Within r2SCAN+SOC, orthorhombic Ti3MoCN in Imm2, no. 44 (remark: doubtful: it includes the strain energy of another functional's geometry) is found to have a ΔHf of -0.91 eV/atom.

orthorhombic mercuric fluoride (HgF2) in Pnma, no. 62 (under uniaxial strain of +3% in the [100] direction) was studied in PET-OMAD-S+D3(BJ) (machine-learned potential), where its strain energy equals 2.037 meV per atom and its longitudinal stress in uniaxial tension (+) or compression (−) equals 1.624 GPa.

Within DFT (PBEsol), tetragonal intermetallic RuAl5 in I4/mcm, no. 140 (in the unit cell of CoAl5) is found to have a phonon-induced electrical resistivity parallel to the basal plane at 300 K of 31.12 μΩ cm, a phonon contribution to the c-axis resistivity at 300 K of 34.89 μΩ cm, an electron-phonon coupling constant λ of 0.416 and an electronic MFP λe (T = 300 K) of 5.684 nm.

antifluorite Rb2O in Fm-3m was studied in r2SCAN meta-GGA (remark: without LO-TO splitting), where its highest optical phonon frequency at Γ equals 179 cm-1.